Crystal  Theory  log10 of the hole concentration in cm⁻³  Decimal logarithm of the compensation charge density in cm⁻³  Supersaturation Δμ [eV]
4H-SiC grown at T = 2050 °C with anion share 1 and doped with Al to 10^20.1 cm^-3  VASP (PBEsol with hybrid band edges)  17.69  17.73  -0.0553